Computed values

CaNi2SiAs (I4mm)
functional: GGA-PBEsol
C33: 184.1 GPa
C44: 62.73 GPa
directionally averaged bare plasma frequency: 4.377 eV
free-carrier plasma energy in the ab plane: 4.121 eV
intraband plasma frequency ωp (E ∥ c): 4.848 eV
ρ × λ (directional average): 12.04 10⁻¹⁶ Ω m²

NbNi2Si2 (I4/mmm)
functional: HSE
C33: 340.7 GPa
C44: 100.1 GPa
ν (Hill average): 0.304
speed of sound (longitudinal, polycrystalline): 6.972 km s⁻¹
transverse acoustic velocity vT in polycrystalline form: 3.701 km s⁻¹
Debye temperature (elastic): 528.3 K

tetragonal CsRbCa2Sb2 (P4mm, no. 99)
functional: BLYP
C33: 21.95 GPa
C44: 5.40 GPa
ν (Hill average): 0.271
speed of sound (longitudinal, polycrystalline): 2.816 km s⁻¹
transverse acoustic velocity vT in polycrystalline form: 1.580 km s⁻¹
Debye temperature (elastic): 147.0 K

NbW5Mo2 (I4/mmm)
functional: HSE
C33: 552.2 GPa
C44: 120.4 GPa
ν (Hill average): 0.297
speed of sound (longitudinal, polycrystalline): 5.613 km s⁻¹
transverse acoustic velocity vT in polycrystalline form: 3.014 km s⁻¹
Debye temperature (elastic): 398.5 K

tetragonal Sn2PbSi (I-42d, no. 122)
functional: GGA-PBEsol
C33: 66.06 GPa
C44: 28.82 GPa
highest Gamma-point phonon wavenumber of the calculated cell: 318.6 1/cm
ν (Hill average): 0.284
speed of sound (longitudinal, polycrystalline): 3.498 km s⁻¹
transverse acoustic velocity vT in polycrystalline form: 1.921 km s⁻¹

tetragonal TaTi3CN3 (P4mm, no. 99)
functional: GGA-PBEsol
C33: 697.8 GPa
C44: 165.6 GPa
ν (Hill average): 0.230
speed of sound (longitudinal, polycrystalline): 8.449 km s⁻¹
transverse acoustic velocity vT in polycrystalline form: 5.006 km s⁻¹
Debye temperature (elastic): 772.1 K

tetragonal BaMg4Ga2Al (P4/mmm, no. 123)
functional: GGA-PBEsol
C33: 75.20 GPa
C44: 31.69 GPa
ν (Hill average): 0.229
speed of sound (longitudinal, polycrystalline): 4.793 km s⁻¹
transverse acoustic velocity vT in polycrystalline form: 2.843 km s⁻¹
Debye temperature (elastic): 322.6 K

hexagonal Hf4AuZnN2 (P-6m2, no. 187)
functional: GGA-PBEsol
C33: 282.0 GPa
C44: 68.69 GPa
ν (Hill average): 0.290
speed of sound (longitudinal, polycrystalline): 4.535 km s⁻¹
transverse acoustic velocity vT in polycrystalline form: 2.464 km s⁻¹
Debye temperature (elastic): 329.0 K

TiPtSi (P63mc)
functional: HSE
C33: 214.0 GPa
C44: 83.06 GPa
ν (Hill average): 0.301
speed of sound (longitudinal, polycrystalline): 5.401 km s⁻¹
transverse acoustic velocity vT in polycrystalline form: 2.882 km s⁻¹
Debye temperature (elastic): 387.0 K

tetragonal Co2TaSi3 (P-4m2, no. 115)
functional: GGA-PBEsol
C33: 319.7 GPa
C44: 83.45 GPa
ν (Hill average): 0.313
speed of sound (longitudinal, polycrystalline): 6.338 km s⁻¹
transverse acoustic velocity vT in polycrystalline form: 3.305 km s⁻¹
Debye temperature (elastic): 459.7 K

hexagonal LiCaAs (P-6m2, no. 187)
functional: GGA-PBEsol
C33: 101.1 GPa
C44: 16.78 GPa
ν (Hill average): 0.235
speed of sound (longitudinal, polycrystalline): 5.090 km s⁻¹
transverse acoustic velocity vT in polycrystalline form: 2.995 km s⁻¹
Debye temperature (elastic): 358.6 K

hexagonal YZrCu2Ga2 (P-6m2, no. 187)
functional: GGA-PBEsol
C33: 124.6 GPa
C44: 59.19 GPa
directionally averaged bare plasma frequency: 3.219 eV
free-carrier plasma energy in the ab plane: 3.357 eV
intraband plasma frequency ωp (E ∥ c): 2.921 eV
ρ × λ (directional average): 15.30 10⁻¹⁶ Ω m²

tetragonal Y2LuInO (P4/mmm, no. 123)
functional: GGA-PBEsol
C33: 177.5 GPa
C44: 56.36 GPa
directionally averaged bare plasma frequency: 4.002 eV
free-carrier plasma energy in the ab plane: 4.093 eV
intraband plasma frequency ωp (E ∥ c): 3.812 eV
ρ × λ (directional average): 14.33 10⁻¹⁶ Ω m²

tetragonal SrPtAl3 (I4mm, no. 107)
functional: HSE
C33: 136.9 GPa
C44: 42.87 GPa
ν (Hill average): 0.287
speed of sound (longitudinal, polycrystalline): 4.760 km s⁻¹
transverse acoustic velocity vT in polycrystalline form: 2.603 km s⁻¹
Debye temperature (elastic): 314.1 K

tetragonal Cd4SSe2Te (I-42m, no. 121)
functional: GGA-PBEsol
C33: 62.73 GPa
C44: 22.76 GPa
ν (Hill average): 0.362
speed of sound (longitudinal, polycrystalline): 3.590 km s⁻¹
transverse acoustic velocity vT in polycrystalline form: 1.669 km s⁻¹
Debye temperature (elastic): 183.1 K

trigonal Co2Al3 (P-3m1, no. 164)
functional: DFT-LDA
C33: 324.1 GPa
C44: 86.46 GPa
ν (Hill average): 0.261
speed of sound (longitudinal, polycrystalline): 7.338 km s⁻¹
transverse acoustic velocity vT in polycrystalline form: 4.171 km s⁻¹
Debye temperature (elastic): 587.6 K

rhombohedral RbAlC2O6 (R-3, no. 148)
functional: GGA-PBEsol
C33: 64.19 GPa
C44: 19.24 GPa
ν (Hill average): 0.271
speed of sound (longitudinal, polycrystalline): 5.925 km s⁻¹
transverse acoustic velocity vT in polycrystalline form: 3.321 km s⁻¹
Debye temperature (elastic): 478.7 K

trigonal BaBiAsO6 (P312, no. 149)
functional: GGA-PBEsol
C33: 107.6 GPa
C44: 33.59 GPa
ν (Hill average): 0.316
speed of sound (longitudinal, polycrystalline): 4.795 km s⁻¹
transverse acoustic velocity vT in polycrystalline form: 2.487 km s⁻¹
Debye temperature (elastic): 333.1 K

trigonal Co2SnGe2 (P-3m1, no. 164)
functional: GGA-PBEsol
C33: 325.1 GPa
C44: 51.39 GPa
directionally averaged bare plasma frequency: 2.860 eV
free-carrier plasma energy in the ab plane: 2.820 eV
intraband plasma frequency ωp (E ∥ c): 2.936 eV
ρ × λ (directional average): 18.92 10⁻¹⁶ Ω m²

trigonal Hf3TaP4 (P3m1, no. 156)
functional: GGA-PBEsol
C33: 281.1 GPa
C44: 151.7 GPa
ν (Hill average): 0.255
speed of sound (longitudinal, polycrystalline): 5.364 km s⁻¹
transverse acoustic velocity vT in polycrystalline form: 3.075 km s⁻¹
Debye temperature (elastic): 395.1 K

hexagonal Cr2GaB (P6_3/mmc, no. 194)
functional: GGA-PBEsol
C33: 308.3 GPa
C44: 169.7 GPa
ν (Hill average): 0.242
speed of sound (longitudinal, polycrystalline): 7.140 km s⁻¹
transverse acoustic velocity vT in polycrystalline form: 4.163 km s⁻¹
Debye temperature (elastic): 616.2 K

hexagonal ScNiSi (P-62m, no. 189)
functional: GGA-PBEsol
C33: 214.7 GPa
C44: 101.5 GPa
ν (Hill average): 0.264
speed of sound (longitudinal, polycrystalline): 7.056 km s⁻¹
transverse acoustic velocity vT in polycrystalline form: 3.995 km s⁻¹
Debye temperature (elastic): 546.0 K

tetragonal Rh2ZnB2 (I4/mmm, no. 139)
functional: GGA-PBEsol
C33: 327.3 GPa
C44: 137.4 GPa
directionally averaged bare plasma frequency: 3.479 eV
free-carrier plasma energy in the ab plane: 4.041 eV
intraband plasma frequency ωp (E ∥ c): 1.907 eV
ρ × λ (directional average): 19.91 10⁻¹⁶ Ω m²

rhombohedral TaTe2H (R3m, no. 160)
functional: optB88-vdW
C33: 56.40 GPa
C44: 19.33 GPa
ν (Hill average): 0.236